{"formula": "LaAgO2", "sg": "#194", "case": "600 K", "xc": "r²SCAN", "cubic forces at classical thermal displacements percent of harmonic": 28, "four phonon percent of heat carrying phonons scattering": 23, "tunnelling percent of conductivity": 4}
{"formula": "orthorhombic-I ZrO2", "sg": "Pbca", "case": "at 300 K", "xc": "r²SCAN", "cubic forces at classical thermal displacements percent of harmonic": 12, "four phonon percent of heat carrying phonons scattering": 2, "tunnelling percent of conductivity": 6}
{"formula": "Co7NiSi16", "sg": "Fm-3m", "case": "at 600 K", "xc": "r²SCAN", "cubic forces at classical thermal displacements percent of harmonic": 22, "four phonon percent of heat carrying phonons scattering": 9}
{"formula": "barium tetragermanate-type BaSi4O9", "sg": "#150", "case": "600 K", "xc": "r²SCAN", "cubic forces at classical thermal displacements percent of harmonic": 17, "four phonon percent of heat carrying phonons scattering": 9, "tunnelling percent of conductivity": 27}
{"formula": "SrRu2O6", "sg": "P63/mcm", "case": "at 300 K", "xc": "r²SCAN", "cubic forces at classical thermal displacements percent of harmonic": 16, "four phonon percent of heat carrying phonons scattering": 5, "tunnelling percent of conductivity": 4}
{"formula": "MnAl2SeS3", "sg": "#1", "case": "600 K", "xc": "r²SCAN", "cubic forces at classical thermal displacements percent of harmonic": 26, "four phonon percent of heat carrying phonons scattering": 14, "tunnelling percent of conductivity": 3}
{"formula": "RuSbAs", "sg": "#31", "case": "300 K", "xc": "r²SCAN", "cubic forces at classical thermal displacements percent of harmonic": 13, "four phonon percent of heat carrying phonons scattering": 5, "tunnelling percent of conductivity": 0.00}
{"formula": "Ba4Mn3O7(BO3)", "sg": "#38", "case": "300 K", "xc": "r²SCAN+U", "cubic forces at classical thermal displacements percent of harmonic": 15, "four phonon percent of heat carrying phonons scattering": 22, "tunnelling percent of conductivity": 30}